| Compound | Space group | Theory | Work function φ [eV] |
|---|---|---|---|
| CaCr4C4 (1 0 0) surface | I4/m, tetragonal | r2SCAN | 2.64 |